formula & system & theory & remark & result \\
\hline
α-cristobalite SiO₂(101) slab with 4.9 single Si–OH groups per square nanometer of surface & reaction O-Sn(NMe2)(OH)2* + H2O → O-Sn(OH)3* + HNMe2 (co-reactant's ligand exchange; following O-H* + Sn(NMe2)4 → O-Sn(NMe2)3* + HNMe2 and then O-Sn(NMe2)3* + H2O → O-Sn(NMe2)2(OH)* + HNMe2 and then O-Sn(NMe2)2(OH)* + H2O → O-Sn(NMe2)(OH)2* + HNMe2; the grafted Sn is bonded to one O of the surface), slab area 1.63 nm² per cell & r2SCAN+rVV10 & - & vacuum-aligned highest occupied eigenvalue of the initial slab -5.86 eV; pre-reaction slab LUMO (vs. vacuum) -2.40 eV; surface-normal dipole of the simulation cell at the TS minus that of the surface before reaction (positive outwards) 0.07 e Å \\
amorphous Si₃N₄ surface bearing 4.3 fluorine atoms and 4.3 NH groups per square nanometer & etch step (*N)SiF3 + HF(g) + H2O(g) → *NH + H2O(g) + SiF4(g) (HF breaking the last Si-N back bond, with H2O as the proton's relay; once the site has reacted with 2 HF), Si center with bond distances of 1.57, 1.57 and 1.58 Å to F and 1.68 Å to N before reaction, 1.68 Å bond cleaved, 1.16 nm² simulation cell & r2SCAN+rVV10 & its edge-sharing tetrahedra may be unusually reactive; one patch of a glass that a learned potential made; one site of one small amorphous model; the reference surface relaxed to a lower form; the surface is metastable, as it has a lower form & highest occupied energy level of the slab relative to vacuum after the reaction step and removal of any gaseous product -5.72 eV; E_LUMO − E_vac of the slab (after the step, any gaseous product desorbed) -1.51 eV; change in outward dipole moment per cell after the reaction step and removal of any gaseous product, relative to the surface before the step 0.43 e Å \\